Computed values

1. NiCuAg$_{2}$Co$_{2}$ [C2/m]: PBEsol formation energy 0.27 eV atom⁻¹
2. VHfS4 [I-4], spins alternating (101) planes: MS-B86bl (remark: doubtful: it includes the strain energy of another functional's geometry) energy relative to the ferromagnetically initialized configuration 11.83 meV per V atom
3. Ru$_{2}$MoZr$_{3}$Si$_{3}$ [Amm2], -1.5% [001] uniaxial strain, lateral dimensions fixed: PBEsol (remark: doubtful: the average over energy may be far from the value at the Fermi level itself, and can even change the other way) near-Fermi-level density of states (DOS, window half-width ≈ 0.2 eV) 0.353 states/eV per atom
4. Sc4SeSTe4 [Pm, #6]: HSE06+D3 average distance from the Sc site to its first coordination shell 2.840 Å
5. C$_{4}$H$_{2}$N$_{2}$S$_{4}$ [P2$_{1}$/c], pressurized to 4.5 GPa: SG4 near-Fermi-level density of states (DOS, window half-width ≈ 0.4 eV) 0.278 states/eV per atom
6. CaIrAu [Imma]: HSE06 (remark: doubtful: the k-mesh, or the interpolation on it, may be too coarse) near-Fermi-level density of states (DOS, window half-width ≈ 0.2 eV) 0.532 states/eV per atom
7. V$_{2}$NbTiN$_{4}$ [P4/mmm], biaxial ε$_{∥}$ = -2%, (110) plane: PBEsol+DMFT largest long-lived d-shell local moment in the paramagnetic state 1.307 μB, maximum short-time (τ = 0) d-shell moment 2.105 μB, mass enhancement m*/m 2.849
8. Co$_{3}$NbSi$_{5}$ [I$\bar{4}$m2]: SCAN+rVV10 formation energy -0.44 eV atom⁻¹
9. YAgPo$_{2}$ [Fd$\bar{3}$m]: r²SCANh computed energy band gap 1.46 eV
10. ScTaC2 [Pmmn]: r2SCAN atomic volume 11.7 A^3/atom
11. HfMn2Zn3 [P4/mmm]: HSE03 near-Fermi-level density of states (DOS, window half-width ≈ 0.4 eV) 0.420 states/eV per atom, maximum local spin moment 4.410 μB
12. V2GaCl6 [C2/m]: N12 maximum local spin moment 2.368 μB